DFT results

At the HSEsol level, Ag1 Cs2 S4 Ta1 in Fddd shows a magnetic moment of 0.00 μ_B/atom.

According to PBE, Cd1 Cr1 Gd1 S4 in Imma has a magnetic moment of 0.57 μ_B/atom.